First-principles data

NbSeS (space group C2/m)
functional: HSE06+D3(BJ)
ΔE_f: -1.07 eV atom⁻¹

Hf4Ga2BC (space group R3m), 1 + 1 superlattice
functional: GGA-PBEsol
ΔE_f: -0.60 eV atom⁻¹